isolated Sn adatom on Os(0001) at an A step (square microfacet); transition-state theory on r²SCAN+rVV10 (remark: this method missed its lab check on barriers; only a scale, as the barrier is under 3 kT); per-path rate constant for interlayer hopping down the step at 25 °C 8.4e+10 s⁻¹; per-path rate constant for interlayer hopping down the step at 100 °C 1.4e+11 s⁻¹; per-path rate constant for interlayer hopping down the step at 250 °C 2.5e+11 s⁻¹; per-path rate constant for interlayer hopping down the step at 400 °C 3.4e+11 s⁻¹
chlorinated monoclinic HfO₂(1̄11) bearing 2.3 terminal Cl/nm² and 6.9 μ-Cl/nm², recoil ejection of O from the surface, initial kinetic energy 11.75 eV on the O atom 2.20 Å beneath the highest atom (O-Hf bonds to the surface: 3), velocity 25° from the outward normal at a random open azimuth, 1.31 nm² cell, 0 K, one trajectory; r²SCAN molecular dynamics; displacement of O along the outward surface normal after 70.94 fs 3.52 angstrom; displacement of O along the outward surface normal after 87.39 fs 4.05 angstrom; displacement of O along the outward surface normal after 104.11 fs 4.57 angstrom